Simulation summary

crystal; method; remark; result
Hf(0001) covered by HfC(100), lattice match 2; r2SCAN+rVV10; -; "W_sep 3.20 J/m²; shortest interatomic distance across the interface 2.30 Å; contact potential difference Φ(HfC) − Φ(Hf) -0.429 eV"
AlGaN2(100) [wurtzite (11-20)] covered by YZn(110); r2SCAN+rVV10; this method failed a lab check: work of separation; W_sep 2.27 J/m²
Ba3V2O8(0001) covered by MoSe2(0001); r2SCAN+rVV10; -; "W_sep 0.331 J/m²; shortest interatomic distance across the interface 3.58 Å; interface dipole potential 0.447 eV"
F-43m GaP(110) on Pmc21 InGaN2(100) [wurtzite (11-20)]; r2SCAN+rVV10; -; "W_sep 1.30 J/m²; shortest interatomic distance across the interface 1.73 Å; interface dipole potential 0.518 eV"
bilayer CrSbS4; r2SCAN+rVV10; this method failed a lab check: work of separation; work of separation W_sep 0.271 J/m²
V2O5(001) covered by hexagonal GaN(10-10); r2SCAN+rVV10; -; "W_sep 0.511 J/m²; shortest interatomic distance across the interface 1.95 Å; interface dipole potential -1.56 eV"
P63/mmc Ti(10-11) on Fm-3m RbI(100); r2SCAN+rVV10; this method failed a lab check: work of separation; W_sep 0.653 J/m²
BaNbO3(100) covered by NdSe(100); r2SCAN+rVV10; -; "W_sep 1.96 J/m²; shortest interatomic distance across the interface 2.63 Å; contact potential difference Φ(NdSe) − Φ(BaNbO3) 0.289 eV"
Fm-3m CaF2(111) on R-3m MgAl2Se4(0001); r2SCAN+rVV10; -; "W_sep 0.337 J/m²; shortest interatomic distance across the interface 3.30 Å; interface dipole potential 0.278 eV"
P3121 AlPO4(10-10) on R-3c IrF3(01-12), fit 2; r2SCAN+rVV10; -; "W_sep 1.28 J/m²; shortest interatomic distance across the interface 1.73 Å; interface dipole potential 0.963 eV"
PrHg(110) covered by RuO2(100); r2SCAN+rVV10; -; "W_sep 3.26 J/m²; shortest interatomic distance across the interface 2.27 Å; contact potential difference Φ(RuO2) − Φ(PrHg) 2.40 eV"
Fm-3m LiCl(100) on I-42d CuGaSe2(103); r2SCAN+rVV10; -; "W_sep 0.196 J/m²; shortest interatomic distance across the interface 2.34 Å; interface dipole potential -1.02 eV"
NaF(100) covered by LaTe(100), lattice match 2; r2SCAN+rVV10; this method failed a lab check: work of separation; W_sep 0.298 J/m²
CaI2(0001) covered by FeSn(0001); r2SCAN+rVV10; this method failed a lab check: work of separation; W_sep 0.234 J/m²
MnF2(100) covered by LiCl(100); r2SCAN+rVV10; -; "W_sep 0.329 J/m²; shortest interatomic distance across the interface 1.89 Å; interface dipole potential -0.747 eV"
α-W(110) covered by Cu(110), lattice match 2; r2SCAN+rVV10; -; "W_sep 4.27 J/m²; shortest interatomic distance across the interface 2.52 Å; contact potential difference Φ(Cu) − Φ(W) -0.522 eV"